Simulation summary

CuIn2PS2 in I-4m2 was studied in r2SCAN, where its formation energy equals -0.54 eV/atom.